| compound | functional | Co–H distance in the transition state, breaking bond [angstrom] | ν‡ (magnitude of the imaginary frequency, fixed slab) [cm⁻¹] | net atomic Bader charges summed over the adsorbate in the transition state [e] | zero-point energy correction to the forward activation energy [eV] |
|---|---|---|---|---|---|
| CoH(PF$_{3}$)$_{3}$(ads) → Co(PF$_{3}$)$_{3}$(ads) + H(ads) on the Co(0001) surface | rev-vdW-DF2 | 2.24 | 32 | -0.62 | -0.02 |